Calculated properties

At the r²SCAN+rVV10//rev-vdW-DF2 level, HCO adsorbed on Al/Rh-terminated RhAl(110) (remark: the same calculation in rev-vdW-DF2 missed its lab check) shows a formation energy referenced to gas-phase CH4, H2O and H2 of 1.52 eV.
According to DFT-PBEsol, the step along [1-11] on the (110) surface of Mo (space group Im-3m) (Mo atom coordinated by 12 atoms within 3.25 Å, non-reconstructed (3 2 -1) vicinal with single-height steps separating terraces of width 6.4 Å) has a displacement u⊥ from the bulk lattice site (normal to the vicinal plane, positive outwards) of 0.04 angstrom, a mean bond strain with respect to the bulk crystal of -0.7 % and an εd − EF (occupied states only) of -2.54 eV.
According to DFT-PBEsol, interstitial Zn in diamond-cubic Ge (space group Fd-3m) (neutral) (remark: from a small supercell, whose images affect the defect strongly; the host's gap nearly or wholly closes in this functional; sensitive to a small gap between the defect's levels) has a longitudinal force constant ΦL(Zn–Ge) for the 4 Ge atoms nearest to Zn of 3.0 eV/Å² and a bond-stretching force constant k between Zn and its 5th through 10th closest Ge atoms of 1.2 eV/Å².
According to DFT (r2SCAN), an As self-interstitial in GaAs (q = +1) (remark: such values missed their lab check, which had only other elements; one k-point can split like atoms by about 0.3 eV) has a Ga 2p XPS binding energy shift from the pristine host (initial-state approximation, one atom 2.3 Å away from the defect center) of 0.23 eV, a Ga 2p binding-energy shift from the defect-free crystal in the initial-state approximation (average of 2 atoms 3.0 Å from the defect center) of 0.17 eV, a Ga 2p XPS binding energy shift from the pristine host (initial-state approximation, one atom 3.2 Å away from the defect center) of 0.39 eV, a Ga 2p binding-energy shift from the defect-free crystal in the initial-state approximation (average of 2 atoms 4.1 Å from the defect center) of 0.16 eV, a Ga 2p binding-energy shift from the defect-free crystal in the initial-state approximation (average of 2 atoms 4.2 Å from the defect center) of 0.42 eV and a Ga 2p XPS binding energy shift from the pristine host (initial-state approximation, one atom 5.0 Å away from the defect center) of 0.39 eV.
According to r²SCAN-D4//ωB97X-D3(BJ), Br⁻ formation from gaseous CH2BrI by electron-induced ion-pair dissociation, leaving CH2I⁺ (remark: not checked against measurements) has a reaction threshold energy from thermochemistry at 0 K of 7.81 eV.
At the LAK level, rock-salt YAs (space group Fm-3m) (structure optimized with r2SCAN) shows an average carrier speed at the Fermi level of 5.65 ×10⁵ m/s.
According to HSE06 on r²SCAN geometries, a Ga atom (bonded to 4 O; 3.99 Å from the defect) at interstitial H (charge +1; as a hydroxyl; nearest metals Zn at 2.5 Å, Zn at 2.5 Å, Zn at 2.5 Å, In at 2.6 Å and Zn at 3.1 Å) in amorphous In-Ga-Zn-O (In:Ga:Zn = 1:3:6) (remark: such values missed their lab check; a learned potential made the glass; the sign means little, as η is near 1) has a ⁷¹Ga C_Q of -18.9 MHz.
According to transition-state theory with Eckart tunneling on ωB97M-V//ωB97X-D3(BJ), the gas-phase abstraction AlCl3 + SiCl3 → AlCl2 + SiCl4 has a log10 k_HPL at 100 °C (k in cm³/molecule/s) of -20.7, a log10 k_HPL at 200 °C (k in cm³/molecule/s) of -19.5, a log10 k_HPL at 300 °C (k in cm³/molecule/s) of -18.7 and a log10 k_HPL at 400 °C (k in cm³/molecule/s) of -18.1.
According to ωB97M-V//ωB97X-D3(BJ), the gas-phase reaction B(SiH3)Cl2⁻ → BCl2 + SiH3⁻ (remark: not checked against measurements) has a dissociation energy (T = 0 K) of 3.05 eV.
According to DFT (r2SCAN), a Ga atom (bonded to 4 O; 2.35 Å from the defect) at an O vacancy holding two H (charge +2; as one H on metal and a hydroxyl; the missing O was bonded to 3 Ga; nearest metals Ga at 1.6 Å, Ga at 2.1 Å, Ga at 2.7 Å, Ga at 2.9 Å and In at 3.4 Å) in a-InGaZnO4 cooled at a rate of 3 × 10¹² K/s (remark: such values missed their lab check; a learned potential made the glass; includes a lasting rearrangement of the glass; the sign means little, as η is near 1) has a ⁷¹Ga C_Q of -21.1 MHz and an asymmetry parameter of the nuclear quadrupole interaction of 0.97.
According to HSE06 on r²SCAN+rVV10 geometries, layered hexagonal (held flat) AlN with In on 16.7% of the cation sites (clamped to the wurtzite phase's (0001) plane at +2% biaxial strain, one quasi-random Al40In8N48 cell) (remark: not checked against measurements) has an energy relative to the wurtzite film of 365.2 meV per formula unit.
According to ωB97M-V/SMD//B3LYP-D4, the intermediate in the aqueous cleavage of the Si-O bond of Si(OH)3-OSO2OH (a cluster model of SiO2 in sulfuric acid) by water (helped by H3PO4) (3 further explicit waters, etchant at 1 mol/L, associative path; at this point: adduct) has a WBI of the Si–O bond to the leaving group of 0.50, a charge of the central Si in Knizia's intrinsic atomic orbital scheme of 1.89 e and an IAO atomic charge on the departing O atom of -0.96 e.
According to optB88-vdW//rev-vdW-DF2, ruthenium (10-15) substrate carrying an adsorbed layer of atomic nitrogen (surface cell area 1.35 nm²) (remark: the surface itself rearranges; lies above a mixture of thinner and denser layers in rev-vdW-DF2) has an average formation energy per adsorbed species at 17.7 per square nanometre, relative to N2 in the gas phase of 0.17 eV.
According to transition-state theory on rev-vdW-DF2//r²SCAN+rVV10, the reaction SiHCl3(g) → SiHCl2* + Cl* (dissociative adsorption) at the two atoms of one dimer (bare Si and bare Si) on Cl/Si(001)-(2×1), Cl-covered everywhere but the reaction site (2.36 nm² surface cell) (remark: r2SCAN+rVV10 missed its lab check on barriers) has a log k (base 10, s⁻¹) referenced to the adsorbed state, T = 800 °C of 10.7 and a log k (base 10, s⁻¹) referenced to the adsorbed state, T = 1000 °C of 10.9.
According to optB88-vdW//r²SCAN+rVV10, the reaction OH* + OctSH → C8H17S* + H2O (OctSH = 1-octanethiol) on methylated amorphous SiO2 with 2.8 Si-CH3/nm² and 1.4 OH/nm² (model of SiOCH) (2.90 nm² supercell) (remark: not checked against measurements; one patch of a glass that a learned potential made; the slab may have a lower form) has a ΔE, separated reactants → adsorbed products of -0.34 eV, a reaction energy to the fully separated products, referenced to the separated reactants of -0.17 eV and an energy cost of desorbing the volatile by-product of 0.17 eV.
At the optB88-vdW on rev-vdW-DF2 geometries level, an ordered monolayer of the sulfonic acid C12H26O3S (R-SO3H → RSO3* + H*, R = dodecyl, H* on a surface anion) on bare α-Al2O3(0001) slab (5.11 × 10¹⁴ molecules/cm², 1 per cell) (remark: not checked against measurements) shows a grafting energy per molecule from the vapour onto the ungrafted surface (favourable when negative) of -3.88 eV.
According to r²SCAN + T-matrix and Boltzmann transport, a substitutional H impurity at the O site in c-In2O3 (1E20 defects/cc, defect charge +1, free-carrier scattering off) (remark: this method missed its lab check on dopants that give free carriers; the defect's scattering is probably a little low; rough, as an atom is too loosely held to be harmonic) has a 300 K lattice thermal conductivity with phonon MFPs boundary-limited to 20 nm of 3.36 W m⁻¹ K⁻¹, a 300 K lattice thermal conductivity with phonon MFPs boundary-limited to 100 nm of 5.09 W m⁻¹ K⁻¹ and a 300 K lattice thermal conductivity with phonon MFPs boundary-limited to 1000 nm of 7.98 W m⁻¹ K⁻¹.
According to r²SCAN+rVV10, a free-standing (011) film of 8 cation layers cut from polar orthorhombic (Pca21) HfO2 (polar axis c, with 3 NH3 taken up on each face per 37 Å² cell) (remark: not checked against measurements) has a mean Bader charge of the cations in cation layer 1 from the face the polarization points toward of 2.60 e, a mean Bader charge of the cations in cation layer 2 from the face the polarization points toward of 2.65 e, a mean Bader charge of the cations in cation layer 3 from the face the polarization points toward of 2.65 e, a mean Bader charge of the cations in cation layer 4 from the face the polarization points toward of 2.66 e, a mean Bader charge of the cations in cation layer 5 from the face the polarization points toward of 2.66 e and a mean Bader charge of the cations in cation layer 6 from the face the polarization points toward of 2.66 e.
According to r²SCAN+rVV10, the nonpolar orthorhombic Pbcn polymorph of HfO2 at cation fractions of 12.5% Lu and 12.5% Ta (zero stress, one Hf24Lu4Ta4O64 special quasirandom structure (SQS)) has a V/N_cation of 36.57 Å3.
At the transition-state theory on optB88-vdW//r²SCAN+rVV10 level, tetrakis(tert-butoxo)hafnium adsorbed on β-Si3N4(0001) slab carrying 6.0 OH and 6.0 NH surface groups per nm² (1.50 nm² supercell) (remark: not checked against measurements; the slab has a lower form) shows a kB T² d ln k_des/dT for molecular desorption at 250 °C of 1.25 eV, a log10(k_des/s⁻¹) for molecular desorption at 150 °C of 6.4, a log10(k_des/s⁻¹) for molecular desorption at 250 °C of 9.2, a log10(k_des/s⁻¹) for molecular desorption at 350 °C of 11.2 and a log10(k_des/s⁻¹) for molecular desorption at 450 °C of 12.5.
According to DFT (LDA), a 3-layer-thick H-MoTe2 film stacked AbA-BaB-AbA (registry given bottom first, anions in caps) (remark: not checked against measurements) has a vertical distance between the adjacent surface atomic planes of layers 1 and 2, counted from the bottom of 3.287 angstrom and a vertical distance between the adjacent surface atomic planes of layers 2 and 3, counted from the bottom of 3.287 angstrom.
According to RPBE on r²SCAN geometries, W_Pd in a-Pd78Cu6Si16 (averaged over sites) (remark: not checked against measurements; a learned potential made the glass) has a substitutional energy with respect to bulk tungsten and bulk palladium of 1.31 eV.
At the scalar-relativistic r²SCAN level, a neutral P atom interacting with a neutral Ar atom in vacuum (lowest-energy electronic solution found, interaction potential in units of the bare nucleus–nucleus Coulomb energy) (remark: not checked against measurements) shows a screening function at r = 1 Å of 0.0213, a screening function at r = 1.1 Å of 0.0153, a screening function at r = 1.2 Å of 0.0108, a screening function at r = 1.3 Å of 0.00767, a screening function at r = 1.4 Å of 0.00548 and a screening function at r = 1.5 Å of 0.00397.
At the HSE06 on r²SCAN geometries level, a Ga atom (bonded to 6 O; 2.52 Å from the defect) at interstitial H (charge +1; as a hydroxyl; nearest metals Ga at 2.3 Å, In at 2.4 Å, Ga at 2.5 Å, Ga at 2.8 Å and In at 3.0 Å) in amorphous In-Ga-Zn-O (In:Ga:Zn = 2:1:1) (remark: such values missed their lab check; a learned potential made the glass) shows a ⁷¹Ga C_Q of 12.6 MHz.
At the DFT (r2SCAN) level, a C dangling bond (backed by three Si) with added OH near the interface of SiO2 on the polar faces of 4H-SiC (1.0 Å from the SiO2/4H-SiC(000-1) C-face interface (interface 2), on the 4H-SiC side) (remark: one site in one model; the site was built around H, so may be tight; a lower structure may be missing; not checked against measurements) shows an E_bind (>0 = bound) relative to free OH•, charge 0 before and after of 3.01 eV, a binding energy (positive if bound) relative to a free OH radical (Fermi level at the VBM of 4H-SiC) of 3.01 eV, a binding energy (positive if bound) relative to a free OH radical (Fermi level at mid-gap of 4H-SiC) of 3.01 eV and a binding energy (positive if bound) relative to a free OH radical (Fermi level at the CBM of 4H-SiC) of 1.78 eV.
At the DFT (r2SCAN) level, wz-AlN with B on 25% of all cation sites, ordered into alternate cation layers along c (fully relaxed Al36B12N48 supercell) shows a static relative permittivity εr normal to c at constant strain of 9.63 and a static dielectric constant along c at fixed strain of 9.63.
At the r²SCAN+rVV10 level, tetragonal-phase (P4mm) KNbO3(001) with NiO2-terminated LaNiO3(001) top and bottom contacts shorted together (tFE = 17 cation layers, KO-terminated, cubic perovskite LaNiO3 strained to the FE lattice, sharp interfaces, single domain) (remark: not checked against measurements; sensitive to spin; carriers spilled into the film in r2SCAN+rVV10, so barriers and fields reflect a pinned band edge, not the interface) shows an electric field in the film perpendicular to the interfaces (positive in the polarisation direction) of -2.4 MV/cm.
According to optB88-vdW//rev-vdW-DF2, adsorbed cyclo[CH2CH2CH2CH2CH2CH2] on the Si-terminated tetragonal MoSi2(112) surface (remark: the same calculation in rev-vdW-DF2 missed its lab check) has a binding energy to the surface (negative if bound) of -0.57 eV and a ΔE_form (ref. CH4(g) and H2(g)) of 3.26 eV.
According to hybrid DFT (HSE06), a substitutional Cu impurity at the Ge site in GeSi3 (space group P-4m2) (ordered alloy, chemical potentials referenced to the elemental phases) (remark: not checked against measurements) has a defect formation energy E^f for a mid-gap Fermi level of 2.54 eV, a favoured charge state with the Fermi energy at the middle of the band gap of -1 e, a formation energy in the 0 charge state with the Fermi level at the valence band maximum of 2.59 eV, a formation energy in the -1 charge state with the Fermi level at the valence band maximum of 3.00 eV and a formation energy in the -2 charge state with the Fermi level at the valence band maximum of 3.83 eV.
At the DFT-PBEsol level, (Mg, Ti)-codoped w-AlN with Mg on 16.7% and Ti on 16.7% of cation sites ((0001) thin film under -2% biaxial strain, one quasirandom Al32Mg8Ti8N48 supercell) (remark: not checked against measurements) shows a static relative permittivity εr normal to c at constant strain of 9.73 and a static dielectric constant along c at fixed strain of 11.72.
At the r²SCAN ΔSCF level, a random atom in amorphous In-Ga-Zn-O (In:Ga:Zn = 1:4:1) (defect-free) (remark: not checked against measurements; a learned potential made the glass) shows an intersite spread in the chemical shift of the Zn 2p photoelectron binding energy (1σ, 4 sites) of 0.30 eV.
At the RPBE//rev-vdW-DF2 level, Al(CH3)Br2 on Al-terminated Al3Ti(110) (remark: the same calculation in rev-vdW-DF2 missed its lab check) shows a binding energy to the surface (negative if bound) of -0.99 eV and an energy of formation from Al(s), HBr(g), CH4(g) and H2(g) of -2.42 eV.